{"formula": "hydroxylated α-quartz SiO2(0001) (9.7 geminal OH/nm²)", "case": "C atom (in C12H33N4Zr; bonded to 3 H and C; C-C 1.52 Å; one of 3 alike) of reacted Zr(NEtMe)4 (turned into C12H33N4Zr (with H from the slab, on O)), coverage 0.70 per nm²", "xc": "HSE06 ΔSCF on r2SCAN+rVV10 geometries", "remark": "its lab check passed, but had no case like this; other products may be lower", "core-level C 1s binding energy (from the vacuum level of the adsorbate-free surface, calibrated to one measured line) [eV]": 290.04}